Simulation summary

1. LiSnBr3 (space group Cmc2_1), two-dimensional (2D) nanosheet, 1L: vdW-DF2 electron effective mass m* 0.57 m_e
2. Rb2AgBiCl6 (space group I4/m), (100) slab, 3.7 Å thick: hybrid DFT (HSE06) E_vac − E_CBM 5.11 eV
3. CoAu3Cu2Sn6 (space group C2/m), (100) slab, 19.4 Å thick: DFT (r2SCAN) density of electronic states g(E) within roughly 0.2 eV on either side of the Fermi level 0.448 states/eV per atom
4. SrCd2 (space group Imma): SOGGA ΔHf -0.31 eV/atom
5. zinc blende HgSe, Cr_Hg, 1 of 16 replaced: hybrid DFT (HSE06) (remark: doubtful: the moment doesn't fit the electron count, so bands are partly filled on this k-mesh) theoretical electronic gap between occupied and empty levels 0.000 eV, cell spin magnetic moment 3.75 μ_B, maximum local spin moment 3.650 μ_B
6. Ba3Ti2O6 (space group I4/mmm): DFT (r2SCAN) lattice parameter a 3.987 angstrom, unit-cell edge length c 21.72 angstrom, theoretical density 5.807 g/cm3, nearest-neighbor distance averaged over all atoms 2.192 angstrom, minimum nearest-neighbour distance 1.926 angstrom
7. MgBe2Zn2S5 (space group R3m), Al_Zn (site 2 of 2), 1 of 6 replaced: r2SCAN+D4 (remark: doubtful) cell spin magnetic moment 0.000 μ_B, maximum local spin moment 0.000 μ_B
8. NiAu2CuSn2 (space group Immm), (100) slab, 7.9 Å thick: rMGGAC theoretical Eg 0.00 eV
9. SrCaSn2O6 (space group Pmn2_1), Na_Ca, 1 of 4 replaced: DD-PBE0 (remark: doubtful) cell spin magnetic moment 0.500 μ_B, maximum local spin moment 0.045 μ_B
10. MnCu2Ga (space group Fm-3m), (110) surface, 4.1 Å film: DFT (r2SCAN) (remark: doubtful: it includes the strain energy of another functional's geometry) surface energy 1.29 J/m2
11. Hf6C3N2O (space group P-1), neutral v_N, 36 atoms/cell: DFT (r2SCAN) mean outward relaxation of the nearest neighbours around the defect 0.055 angstrom, largest displacement magnitude among host-lattice atoms 0.074 angstrom
12. Ba2AuCu (space group Amm2), (010) slab, 6.8 Å thick: HSE03 (remark: doubtful) density of electronic states g(E) within roughly 0.2 eV on either side of the Fermi level 0.766 states/eV per atom
13. CdSnPSb (space group Cc), Ag substituting for Cd, 25% Ag: hybrid DFT (HSE06) theoretical largest energy gap near the Fermi level 0.356 eV, theoretical electronic gap between occupied and empty levels 0.000 eV
14. Zr4Zn2ON (space group Amm2): hybrid DFT (HSE06) density of electronic states g(E) within roughly 0.4 eV on either side of the Fermi level 0.390 states/eV per atom, mixing energy relative to Zr2ZnO and Zr2ZnN in the Cmcm structure -0.620 meV/atom
15. Hf3NbS8 (space group P-3m1), P_S (site 3 of 4), 1 of 24 replaced: vdW-DF3-opt2 density of electronic states g(E) within roughly 0.4 eV on either side of the Fermi level 0.333 states/eV per atom
16. Al2Ge2O7 (space group P2_1/m), Sb_Ge (site 1 of 2), 1 of 8 replaced: SOGGA11-X (remark: doubtful) theoretical largest energy gap near the Fermi level 3.205 eV